First-principles data

| Compound | Space group | System | experiment | Theory | Result |
|---|---|---|---|---|---|
| tetragonal HfO2 | - | (100) face, 8.9 Å thick layer | bulk HfO2 (phase not stated): smallest direct gap 5.9 eV | PBE0@PBE | computed smallest direct gap 5.656 eV |
| ordered Cs0.5Na0.25Li0.25HO | Cm | - | - | DFT (PBE) | mean electron mass 0.50 electron masses |
| LaPd5 | P6/mmm | - | - | r²SCAN+SOC | density of states within about 0.4 eV of the Fermi level 0.670 states/eV per atom |
| ordered Cs0.5Li0.5Br | P4/nmm | (100) face, 7.8 Å thick layer | - | PBE+D3 | computed smallest direct gap 4.019 eV |
| In2AuCu2Ag3 | Pmm2 | - | - | optB88-vdW | volume 18 Å³ per atom |
| AuCu3-type Pb3La | - | - | - | rev-vdW-DF2 | Poisson's ratio (Hill average) 0.325; longitudinal speed of sound in a polycrystal 2.656 km/s; transverse speed of sound in a polycrystal 1.352 km/s; elastic Debye temperature 143.0 K |
| antifluorite Na2Te | - | (111) face, 8.2 Å thick layer | - | DFT-LDA | computed band gap 2.2 eV |
| ordered AlAs0.5Sb0.5 | C222 | neutral point defect V_{Al} (site 1 of 2), 24-atom supercell, referenced to the pure elements | - | DFT (PBEsol) | defect formation energy 2.8 eV |